Simulation summary

GeSi$_{5}$ in P2/c, no. 13, Si$_{Ge}$ (q = 0), 48 atoms/cell | HSE | calculated largest gap near E$_{F}$ 1.104 eV | calculated occupied-unoccupied gap 1.104 eV